Computed values

compound  space group  system  method  remark  surface energy σ [J/m2]
FePd6Bi  Fm-3m  (110)-oriented surface  DFT (r2SCAN)  -  1.43
Hf2NbGe2  P4/mbm  (221)-oriented surface  r²SCAN+rVV10  -  2.30
Ta3Pd  Pm-3n  (111)-oriented surface  DFT (r2SCAN)  -  2.61
Tb3GaS2  C2/m  (131)-oriented surface  DFT (r2SCAN)  -  0.77
NiSi2P3  Imm2  (010)-oriented surface, nonmagnetic calculation  DFT (r2SCAN)  -  0.99
Ti4AlGe7  I-4m2  (116)-oriented surface  DFT-PBEsol  -  1.41
Ag16Zn8TiSi7Se32  I-4  (121)-oriented surface  DFT (r2SCAN)  -  0.41
Cu2Ga2SeS3  C2  (001)-oriented surface  r²SCAN+rVV10  -  0.70
Tl2Ti2O7  Fd-3m  (211) surface  DFT (r2SCAN)  -  0.80
Hf3HgN  Cmcm  (011) surface  DFT (r2SCAN)  -  1.89
Hf2ZrGeO8  I-42m  (100)-oriented surface  DFT (r2SCAN)  -  1.66
ZrCuGe  Pnma  (101) surface  DFT (r2SCAN)  -  1.79
Ti6VO12  R-3  (21-31)-oriented surface  DFT (r2SCAN)  -  1.00
Nb4SiC3 MAX phase  -  (10-12)-oriented surface  DFT (r2SCAN)  -  2.17
Sr2Ag2Al  Fdd2  (100) surface  DFT-PBEsol  -  0.72
In8Tc(PF6)7F6  P1  (11-1)-oriented surface  DFT (r2SCAN)  perhaps lowered by a distortion  0.13
Ir2ZnSi  Fm-3m  (331)-oriented surface  DFT (r2SCAN)  -  1.36
perovskite-type LuRh3B  -  (111)-oriented surface  r²SCAN+rVV10  -  2.62
double perovskite Ba2YBiO6  Fm-3m  (110) surface  r²SCAN+rVV10  -  1.38
La2Ga4O9  Pbam  (021) surface  DFT (r2SCAN)  perhaps lowered by a distortion  0.99
(CS2)(S12)  R-3m  (11-20)-oriented surface  r²SCAN+rVV10  -  0.15
LiSr2Ga7  P-4m2  (001)-oriented surface  DFT (r2SCAN)  -  0.69
sodium niobate (NaNbO3)  Pna21  (102)-oriented surface  DFT (r2SCAN)  -  1.12
Mg3Au2Hg  P4/mmm  (111) surface  DFT (r2SCAN)  -  0.85